[BEEF-vdW on rev-vdW-DF2 geometries] HfO₂(001) (monoclinic, clean surface), ordered monolayer of the thiol C6H6S (R-SH → RS* + H*, R = phenyl, H* on a surface anion) (remark: this kind of calculation missed its lab check; at one density or more, includes a rearrangement of the surface): packing density with the lowest energy per molecule (out of 2.53 and 3.79) = 2.53 molecules/nm²
[r²SCAN ΔSCF] a-InGaZnO₄ (cooling rate 3 K/ps), Ga atom (neighbours O at 1.80, 1.84 and 1.93 Å; H at 1.65 Å; nearest metal Zn at 3.05 Å; 1.65 Å from the defect) at an O vacancy holding one H (charge +1; as H on metal; the missing O was bonded to 1 In, 1 Ga and 2 Zn; nearest metals Ga at 1.9 Å, Zn at 2.1 Å, Zn at 2.5 Å, In at 2.6 Å and Ga at 3.5 Å) (remark: not checked against measurements; a learned potential made the glass; without the cell's charged background, about 0.2 eV higher per unit of positive charge): core-level Ga 2p binding-energy shift (relative to its element's mean in the defect-free film) = -0.04 eV
[PBEsol ΔSCF on r²SCAN geometries] tetragonal rutile SnO₂, (N_O + Ta_Sn) complex, charge 0, atom: Sn with 1 N at 2.06 Å and 5 O at 2.06 to 2.09 Å, 2.1 Å from the defect (remark: such values missed their lab check, which had only other elements): core-level Sn 3d binding-energy shift (relative to the perfect crystal) = -0.26 eV
[HSE06 ΔSCF on r²SCAN+rVV10 geometries] α-cristobalite SiO₂ (101) with silanol number αOH = 4.9 nm⁻² (single silanols), Hf atom (in Cl3HHfInO2; bonded to O and 3 Cl, and to O of the surface) of the adsorbed product of the step In-O-H* + HfCl4 → In-O-HfCl3* + HCl (earlier: InMe3 binds at O-H and loses Me as CH4, then H2O replaces the grafted group's Me with OH, releasing CH4 (twice)), coverage 0.61 per nm² (remark: its lab check passed, but had no case like this; its calibration, in a metal, may not carry over; the product may have lower forms; less sure for a transition metal in a compound): core-level Hf 4f7/2 binding energy (from the vacuum level of the adsorbate-free surface, calibrated to one measured line) = 22.81 eV